DFT results

polar orthorhombic (Pca21) HfO2 with Tb on 6.25% of the cation sites and compensating vacancies on 1.56% of the O sites, stress-free, one quasi-random Hf30Tb2O63 cell
functional: hybrid DFT (HSE06)
remark: not checked against measurements
Hill-averaged bulk modulus: 210 GPa
shear modulus (Voigt–Reuss–Hill average): 107 GPa

Y,H-codoped polar orthorhombic ZrO2 (Pca2₁) with Y on 6.25% of cation sites and H on 3.12% of anion sites, stress-free, one quasi-random Zr30Y2O62H2 cell
functional: r2SCAN+rVV10
remark: not checked against measurements
Hill-averaged bulk modulus: 206 GPa
shear modulus (Voigt–Reuss–Hill average): 104 GPa

polar orthorhombic (Pca21) Hf0.5Zr0.5O2 with Gd on 6.25% of the cation sites, Si on 3.12% of the cation sites and compensating vacancies on 1.56% of the O sites, stress-free, one quasi-random Zr15Hf14Gd2SiO63 cell
functional: r2SCAN+rVV10
remark: not checked against measurements
Hill-averaged bulk modulus: 205 GPa
shear modulus (Voigt–Reuss–Hill average): 94 GPa

polar orthorhombic (Pca2_1) Hf0.5Zr0.5O2, Ga on 3.12% of cation sites, Sc on 3.12% of cation sites, compensating O vacancies on 1.56% of O sites, stress-free, one quasi-random Hf15Zr15GaScO63 cell
functional: DFT (r2SCAN)
remark: not checked against measurements
Hill-averaged bulk modulus: 206 GPa
shear modulus (Voigt–Reuss–Hill average): 100 GPa